Simulation summary

Ag1 As24 N8 Sn15 Zn16 (space group P1, No. 1) by r2SCAN → modulus of rigidity (G) 35 GPa, Young's modulus of elasticity 90 GPa
Br3 La4 Rh2 (space group P-3m1, No. 164) by r²SCAN+rVV10 → ρ_calc 6.14 g cm⁻³, decomposition energy (negative if stable) 38 meV atom⁻¹, atomization energy per atom 5.08 eV per atom, D(EF) 0.55 per eV per atom
Cu1 Dy1 O1 Se1 (space group P4/nmm, No. 129) by r2SCAN → atomic volume 16.3 Å^3/atom
Nb2C (space group P-3m1), dilute Si solute by r2SCAN → heat of solution of silicon on the carbon sublattice 1.52 eV, C-site substitutional solution enthalpy of Si at solute saturation 3.49 eV, volume change per Si atom substituting for C 10.2 Å3